compound	symmetry	system	method	remark	substitution energy [eV]
gamma-magnesium orthogermanate	-	Si substituting for O, 1 in 32	SOGGA	doubtful: it includes the strain energy of another functional's geometry	9.63
rhombohedral lanthanum aluminium oxide	-	Sn substituting for Al, 1 in 8	r²SCAN+D3(BJ)	-	7.63
tetragonal In4PAsSb2	P-4m2	Sn substituting for Sb, 1 in 8	r²SCAN	-	0.90
trigonal Sr2In	P31m	Mg substituting for In (6-fold site), 1 in 9	GGA-PBEsol	-	1.20
Sc3Zr5N8	R-3m	C substituting for N (next to 3 Sc and 3 Zr), 1 in 16	HSE	-	1.80
tetragonal TiIrAl5	P4/mmm	Ag substituting for Ir, 1 in 4	r²SCAN+SOC	doubtful	3.28
orthorhombic Ca2IrPt3Al4	C222	Ga substituting for Al (site 1 of 3), 1 in 12	SOGGA11	doubtful: it includes the strain energy of another functional's geometry	0.57
orthorhombic SrMg5In2	Immm	Ge substituting for In, 1 in 6	HSE	doubtful: it includes the strain energy of another functional's geometry	-0.38
orthorhombic In2GaBAs4	Pmm2	S substituting for As (next to 2 B), 1 in 16	PBEsol+D3	doubtful: it includes the strain energy of another functional's geometry	-0.87
cubic V6IrGa	Pm-3	Ge substituting for Ga, 1 in 4	MACE-MPA-0 (machine-learned potential)	-	-0.39
orthorhombic Hf3Zr6N	Cmc21	F substituting for N, 1 in 4	r²SCAN	-	-0.03
cryolite (sodium aluminum hexafluoride)	-	Ge substituting for Al, 1 in 4	HSE	doubtful: two programs disagree under PBEsol	7.09
fcc copper	-	substitutional Sb, 1 in 27	PET-MAD-S 1.6 (machine-learned potential)	-	0.81
In7P6As	Imm2	Ge substituting for In (site 3 of 4), 1 in 14	GGA-PBEsol	doubtful	0.96
tetragonal NbW7	P4/mmm	Hf substituting for Nb, 1 in 4	SevenNet-l3i5 (machine-learned potential)	-	0.07
rhombohedral V3Cr4	R-3	Sn substituting for vanadium, 1 in 12	N12	doubtful: it includes the strain energy of another functional's geometry	1.10
FeGa5	I4/mcm	Co substituting for Fe, 1 in 8	r²SCAN	-	-0.50
tetragonal MgCdHg2Te4	I-42m	Zn substituting for Hg, 1 in 8	GGA-PBEsol	-	-0.46
Mn23C6	Fm-3m	Ge substituting for C, 1 in 6	MACE-MPA-0 (machine-learned potential)	-	2.36
monoclinic CuZnGaSe3	Cm	In substituting for Zn, 1 in 6	GGA-PBEsol	-	1.20
FeCu2Al4	I4/mmm	Ga substituting for Al, 1 in 20	GGA-PBEsol	-	0.21
trigonal HfSn3S7Te	P3m1	Sc substituting for Hf, 1 in 4	GAM	doubtful: it includes the strain energy of another functional's geometry	0.36
tetragonal SrAl2Te4	P4/nbm	Mg substituting for Al (site 2 of 2), 1 in 8	MS-B86bl	-	0.40
tetragonal V2CrMn	P4/mmm	Zn substituting for Mn, 1 in 8	r²SCAN+rVV10	-	0.94
In2GaBSb4	Pmm2	Pb substituting for In, 1 in 8	GGA-PBEsol	-	0.91
InAl5Sb6	Pm	Sn substituting for Sb (site 6 of 6), 1 in 12	GGA-PBEsol	-	0.98
tetragonal perovskite strontium hafnium oxide	-	Zr substituting for Hf, 1 in 8	BEEF-vdW	doubtful: it includes the strain energy of another functional's geometry	0.46
monoclinic La3LuO6	Pm	N substituting for O (site 1 of 6), 1 in 18	TM	doubtful: it includes the strain energy of another functional's geometry	5.33
triclinic RuSi4P4	P1	Al substituting for Si (site 2 of 4), 1 in 16	r²SCAN	-	0.76
orthorhombic diarsenic pentaselenide (As2Se5)	Fdd2	I substituting for Se (next to 1 As and 1 Se), 1 in 20	GGA-PBEsol	-	0.27
chalcopyrite silver indium disulfide	-	Ga substituting for In, 1 in 10	PET-OMat-S (machine-learned potential)	-	-0.24
B2 PdIn	-	Ca substituting for In, 1 in 16	r²SCAN+SOC	doubtful	-0.63